First-principles data

r²SCAN gives cubic MgNiCuGa (F-43m) a permittivity at 633 nm (ε1) of -1.3 and a permittivity at 633 nm (ε2) of 7.1.

r2SCAN+rVV10 gives tetragonal BaCaSb (P4/nmm) a sizes of spin moments (with spin-orbit coupling, Ba) of 0.15 μB, a sizes of spin moments (with spin-orbit coupling, Ca) of 0.20 μB and a net spin moment (with spin-orbit coupling) of 0.97 μB per formula unit.

r²SCAN predicts that Sc6MgNi2 (Immm) has a nearest neighbours (Ni–Ni) of 2.35 Å, a nearest neighbours (Sc–Ni) of 2.54 Å and a nearest neighbours (Sc–Mg) of 2.90 Å.

r²SCAN gives NpMn2 (Fd-3m) a mean Bader charge (Np) of 0.50 e and a mean Bader charge (Mn) of -0.25 e.